Computed values

Crystal & System & Theory & Calculated minimum direct energy gap [eV] & experiment \\
\hline
zinc-blende BeSe & single point on the r2SCAN geometry & an optimally tuned hybrid with spin-orbit coupling & 6.01 & smallest direct gap = 5.5 eV (zincblende, direct gap at zone centre) \\